Computed values

DFT (r2SCAN) run on InGaZnO₄ quenched into the amorphous state at 270 K ps⁻¹, O atom (bonded to 2 Ga and 1 Zn; 3.98 Å from the defect) at interstitial H (charge -1; as a hydroxyl; nearest metals Ga at 2.2 Å, Ga at 2.3 Å, Ga at 2.6 Å, Zn at 2.7 Å and Ga at 2.8 Å) (remark: such values missed their lab check; a learned potential made the glass; metals trap two of the electrons, and in HSE06 such forms are almost never as stable as charge +1; includes a lasting rearrangement of the glass) finished: electric quadrupole coupling constant C_Q of the O-17 nucleus = 4.97 MHz, EFG asymmetry parameter η = 0.26